DFT results

| Formula | Case | Theory | Remark | Marcus capture barrier (electron capture at charge +1) [eV] | Classical capture barrier from the configuration-coordinate curves (hole capture at charge 0) [eV] | Marcus capture barrier (hole capture at charge 0) [eV] |
|---|---|---|---|---|---|---|
| Si | gold-bismuth pair (Au(Si)–Bi(Si)), net magnetization 3 μB (q = +1), 2 μB (q = 0), metastable geometry for q = 0 | r²SCAN | the spin is unsure; a lower electronic state was found; such barriers missed their lab check, and real ones can be far lower | 1.29 | 0.00 | 0.00 |